Simulation summary

initially bare amorphous InGaZnO4 surface modified by 6.0 added HBr per nm², recoil ejection of Br from the surface, single trajectory, topmost Br bonded to 1 surface Zn atom and given 4.982 eV of kinetic energy along the outward normal, 1.16 nm² supercell, T = 0 K by r²SCAN molecular dynamics (remark: a learned potential made the glass) → peak magnitude of the restoring force acting on the Br recoil 2.01 eV/Å, outward normal displacement of Br at peak force 0.78 Å, angle between the flight direction and the surface normal as the Br comes clear 22 °, kinetic energy of Br parallel to the surface at the moment of escape 0.12 eV, substrate kinetic energy as the bromine atom escapes from the surface 0.49 eV, greatest atomic displacement in the substrate at the instant the recoiling Br escapes 0.52 Å
aqueous cleavage of the Si-Si bond of SiH(OSiH3)(SiH3)-SiH3 (a cluster model of silicon's native oxide) by HF2⁻ with NH4⁺, associative mechanism, 3 additional explicit waters, preformed etchant complex at 1 mol/L by LC-ωPBE-D3(BJ)/SMD//B3LYP-D4 (remark: this method missed its lab check) → Gibbs free energy of the reactant complex relative to the separated reactants at 25 °C 34.9 kJ mol⁻¹, Gibbs free energy of the first transition state (Si-F bond formation and 2 H transfers) relative to the separated reactants at 25 °C 45.8 kJ mol⁻¹, Gibbs energy change from the separated reactants to the first intermediate (adduct) at 25 °C 39.7 kJ mol⁻¹, G(TS2) − G(separated reactants) for the Si–Si bond-breaking step at 25 °C 96.5 kJ mol⁻¹, Gibbs energy of the 2nd intermediate with respect to the infinitely separated reactants at 25 °C (bond ruptured, new group attached to the centre) 88.8 kJ mol⁻¹, Gibbs free energy of the third transition state (Si–F bond formation with 3 H transfers) relative to the separated reactants at 25 °C 92.4 kJ mol⁻¹
hexagonal lanthanum sesquioxide (P-3m1, No. 164), substitutional hafnium on the lanthanum site neighboring an oxygen monovacancy, charge 0, spin 1/2, on the O site with 4 La at a mean 2.39 Å, about Cs symmetry, nucleus: La with 7 O at 2.37 to 2.88 Å, 3.75 Å from the atom with the most spin, mean of 2 alike by DFT-HSE06 (remark: hardly checked against measurements for such a metal; this charge is never the stable one; the orbital term is left out, and may be large; the isotropic part lacks core polarization) → ¹³⁹La isotropic hyperfine coupling constant -14.3 MHz, ¹³⁹La dipolar hyperfine term A_dip (A∥ = A_iso + 2A_dip) 2.24 MHz
ordinary As-As bond with 2 additional fluorine atoms close to the interface between an Al2O3 overlayer and As-terminated In0.5Ga0.5As(001), in In0.5Ga0.5As, 1.2 Å from the lower As-terminated In0.5Ga0.5As(001)/Al2O3 interface (no. 2) by DFT-HSE06 (remark: one site in one model; the passivant doesn't stay bonded at the defect) → net spin magnetic moment in charge state -2 0.00 μ_B